ZrNbCN in R3m, boron at the carbon position (B_{C}), 25% B
functional: DFT (LDA)
mean density of states in a window of roughly ±0.4 eV centred on E_F: 0.333 states/eV per atom

Sn₂PbSi (tin lead silicide) in Pmm2
functional: DFT-PBE
mean density of states in a window of roughly ±0.4 eV centred on E_F: 0.172 states/eV per atom

WTiSe₂Te₂ in P6̄m2
functional: optB88-vdW
mean density of states in a window of roughly ±0.4 eV centred on E_F: 0.479 states/eV per atom

Co3Pt2Cu3 in P-4m2
functional: WC
mean density of states in a window of roughly ±0.4 eV centred on E_F: 1.038 states/eV per atom
spin polarization near the Fermi level: -64.71 %
largest local magnetic moment (spin contribution): 1.874 Bohr magnetons

MoVS₄ (molybdenum vanadium sulfide) in P6̄m2, phosphorus at the sulfur position (P_{S}) (next to 3 Mo), 1 in 16
functional: vdW-DF
mean density of states in a window of roughly ±0.4 eV centred on E_F: 0.386 states/eV per atom
spin polarization near the Fermi level: -24.22 %
net magnetic moment of the simulation cell (spin only): 3.325 Bohr magnetons
largest local magnetic moment (spin contribution): 0.895 Bohr magnetons

4H(b)-tantalum diselenide, neutral tantalum-site vacancy (V_{Ta}) (site 1 of 2), 36-atom cell
functional: r2SCAN+D3(BJ)
mean density of states in a window of roughly ±0.4 eV centred on E_F: 0.574 states/eV per atom

VMo₃N₄ (vanadium molybdenum nitride) in P3̄m1, neutral molybdenum-site vacancy (v_{Mo}) (site 1 of 2), 32-atom cell
functional: DFT-PBEsol
mean density of states in a window of roughly ±0.4 eV centred on E_F: 0.450 states/eV per atom

V-Fe-Sn compound VFe₂Sn in Fm3̄m
functional: DFT-PBE
remark: not the ground state
mean density of states in a window of roughly ±0.4 eV centred on E_F: 1.013 states/eV per atom
spin polarization near the Fermi level: 41.34 %
largest local magnetic moment (spin contribution): 0.626 Bohr magnetons